We ran PET-OMat-S (machine-learned potential) on Co3Pd [P4/mmm] and found that its formation enthalpy is 0.05 eV per atom.